First-principles data

Q: What does r2SCAN give for KCo5S8 (C2/m)?
A: The hole mass (at 9° from [10−1]) is 0.68 m_e, the hole mass (along b) is 2.6 m_e and the hole mass (at 31° from [101]) is 8.2 m_e.